DFT results

* MgSb2 (space group I4_122, No. 98), temperature: 300, bands: hse06, carriers: electrons, doping: 19: strained cells' levels (r²SCAN, without spin-orbit coupling) CBM deformation potential E_def 2.0 eV
* Ge4SbTe4 (space group P3m1), temperature: 300, bands: hse06, carriers: electrons, doping: 19: strained cells' levels (r²SCAN, without spin-orbit coupling) CBM deformation potential E_def 2.8 eV
* GeSbTe (space group Pnna, No. 52), temperature: 600, bands: hse06, carriers: electrons, doping: 19: strained cells' levels (r²SCAN, without spin-orbit coupling) CBM deformation potential E_def 2.1 eV
* ordered Mg0.5Hg0.25Cd0.25Se (space group I-42m, No. 121): strained cells' levels (r²SCAN, without spin-orbit coupling) CBM deformation potential E_def 3.3 eV
* Ba2SiSb4 (space group I-42d), temperature: 300, bands: hse06, carriers: electrons, doping: 19: strained cells' levels (r²SCAN, without spin-orbit coupling) CBM deformation potential E_def 1.8 eV
* Ti3Co2Cu2Sb4 (space group P-4m2, No. 115), temperature: 300, bands: hse06, carriers: electrons, doping: 19: strained cells' levels (r²SCAN, without spin-orbit coupling) CBM deformation potential E_def 0.5 eV
* CaZnSbBr (space group P-3m1), temperature: 900, bands: hse06, carriers: electrons, doping: 19: strained cells' levels (r²SCAN, without spin-orbit coupling) CBM deformation potential E_def 6.7 eV
* CsBaBiUO7 (space group Imma, No. 74), temperature: 900, bands: hse06, carriers: electrons, doping: 19: strained cells' levels (r²SCAN, without spin-orbit coupling) CBM deformation potential E_def 3.7 eV
* Zn4BiSb7 (space group P2_1, No. 4), temperature: 600, bands: hse06, carriers: electrons, doping: 19: strained cells' levels (r²SCAN, without spin-orbit coupling) CBM deformation potential E_def 1.5 eV
* cinnabar-type HgSe (space group P3221), temperature: 600, bands: hse06, carriers: electrons, doping: 19: strained cells' levels (r²SCAN, without spin-orbit coupling) CBM deformation potential E_def 1.6 eV
* PbSn2TeSe2 (space group Pnma, No. 62), temperature: 600, bands: hse06, carriers: electrons, doping: 19: strained cells' levels (r²SCAN, without spin-orbit coupling) CBM deformation potential E_def 3.5 eV
* Ag2AuSn5P6 (space group Cm, No. 8): strained cells' levels (r²SCAN, without spin-orbit coupling) CBM deformation potential E_def 2.5 eV
* GeSi2 (space group R-3, No. 148), temperature: 600, bands: hse06, carriers: electrons, doping: 21: strained cells' levels (r²SCAN, without spin-orbit coupling) CBM deformation potential E_def 3.1 eV
* Cs2VSbO6 (space group Pnma), temperature: 900, bands: hse06, carriers: electrons, doping: 19: strained cells' levels (r²SCAN, without spin-orbit coupling) CBM deformation potential E_def 2.7 eV
* BaMgHgSb2 (space group Pnma, No. 62), temperature: 600, bands: hse06, carriers: electrons, doping: 19: strained cells' levels (r²SCAN, without spin-orbit coupling) CBM deformation potential E_def 3.4 eV
* Pt3SnO8 (space group P2_1/c, No. 14), temperature: 900, bands: hse06, carriers: electrons, doping: 19: strained cells' levels (r²SCAN, without spin-orbit coupling) CBM deformation potential E_def 6.9 eV
* Ag2ZnO2 (space group P4_12_12, No. 92), temperature: 900, bands: hse06, carriers: electrons, doping: 19: strained cells' levels (r²SCAN, without spin-orbit coupling) CBM deformation potential E_def 3.9 eV
* ordered Mg3As1.5P0.5 (space group Ia-3, No. 206): strained cells' levels (r²SCAN, without spin-orbit coupling) CBM deformation potential E_def 2.9 eV
* CsScSe2 (space group R-3m, No. 166), temperature: 300, bands: hse06, carriers: electrons, doping: 19: strained cells' levels (r²SCAN, without spin-orbit coupling) CBM deformation potential E_def 2.3 eV
* KBaBiUO7 (space group Ama2, No. 40): strained cells' levels (r²SCAN, without spin-orbit coupling) CBM deformation potential E_def 2.5 eV
* LuSc5Au6Sb8 (space group I-4), temperature: 600, bands: hse06, carriers: electrons, doping: 19: strained cells' levels (r²SCAN, without spin-orbit coupling) CBM deformation potential E_def 1.0 eV
* CuAuAl2Te4 (space group I-4, No. 82), temperature: 300, bands: hse06, carriers: electrons, doping: 19: strained cells' levels (r²SCAN, without spin-orbit coupling) CBM deformation potential E_def 7.1 eV
* Cu2AgSnP7 (space group P-1, No. 2): strained cells' levels (r²SCAN, without spin-orbit coupling) CBM deformation potential E_def 2.2 eV
* Sr2HfZrN4 (space group R-3m), temperature: 300, bands: hse06, carriers: electrons, doping: 19: strained cells' levels (r²SCAN, without spin-orbit coupling) CBM deformation potential E_def 4.6 eV